Simulation summary

Q: What does PBE0-D3(BJ)//ωB97X-D3(BJ) give for the gas-phase dissociative electron attachment e⁻ + FeCpMe(CO)2 → FeCp(CO)2 + CH3⁻ (remark: not checked against measurements)?
A: The thermodynamic energy threshold E_thr at 0 K is 1.76 eV.

Q: What does CCSD(T)//ωB97X-D3(BJ) give for the gas-phase dissociative ionization e⁻ + Rh(acac) → Rh⁺ + acac + 2 e⁻ (acac: acetylacetonato) (remark: not checked against measurements; a large triples correction; a ground state's spin is unsure; an atom's spin-orbit lowering may be too small)?
A: The thermodynamic energy threshold E_thr at 0 K is 10.78 eV.

Q: What does ωB97M-V//ωB97X-D3(BJ) give for the gas-phase ion-pair formation e⁻ + Mg(EtCp)(NH2) → Mg(EtCp)⁺ + NH2⁻ + e⁻ (remark: not checked against measurements)?
A: The thermodynamic energy threshold E_thr at 0 K is 9.29 eV.

Task: estimate the CCSD(T)//ωB97X-D3(BJ) result for the reaction InCl2(NC4H8)(g) + e⁻ → InCl2⁻(g) + NC4H8(g) (ligand: pyrrolidino) (remark: not checked against measurements).
Answer: thermodynamic energy threshold E_thr at 0 K -0.90 eV

Task: estimate the B2GP-PLYP-D3(BJ)//ωB97X-D3(BJ) result for the gas-phase dissociative ionization e⁻ + NbCl4(OtBu) → NbCl3(OtBu)⁺ + Cl + 2 e⁻ (remark: not checked against measurements).
Answer: thermodynamic energy threshold E_thr at 0 K 9.89 eV

Task: estimate the B2GP-PLYP-D3(BJ)//ωB97X-D3(BJ) result for the gas-phase dissociative electron attachment e⁻ + MnCp(C2Me2)(CO) → Mn(C2Me2)(CO)⁻ + Cp (C2Me2: 2-butyne) (remark: not checked against measurements; a ground state's spin is unsure; spin-contaminated).
Answer: thermodynamic energy threshold E_thr at 0 K 2.73 eV

Task: estimate the CCSD(T)//ωB97X-D3(BJ) result for the gas-phase ion-pair formation e⁻ + GaMe2(iBu) → GaMe(iBu)⁺ + CH3⁻ + e⁻ (remark: not checked against measurements).
Answer: thermodynamic energy threshold E_thr at 0 K 8.90 eV

Task: estimate the B2GP-PLYP-D3(BJ)//ωB97X-D3(BJ) result for the gas-phase dissociative ionization e⁻ + Fe(cod) → Fe + cod⁺ + 2 e⁻ (cod: 1,5-cyclooctadiene) (remark: not checked against measurements).
Answer: thermodynamic energy threshold E_thr at 0 K 8.96 eV